| Compound | Case | Method | Remark | q_Bader of the reacting N atom at the transition state [e] | q_Bader of the reacting H atom at the transition state [e] | q_Bader of the reacting Mo atom at the transition state [e] | q_Bader of the reacting Cl atom at the transition state [e] |
|---|---|---|---|---|---|---|---|
| a-Si₃N₄ with 4.3 NH₂/nm² and 4.3 NH/nm² | reaction N-H* + MoCl5 → N-MoCl4* + HCl at a full inhibitor layer of CF3COOH (bound by CF3COOH + NH2* → C2O2F3* + NH3; 3.4 per nm²), 1.16 nm² supercell | r2SCAN+rVV10 | one patch of a glass that a learned potential made; the slab has a lower form | -1.95 | 0.40 | 2.10 | -0.44 |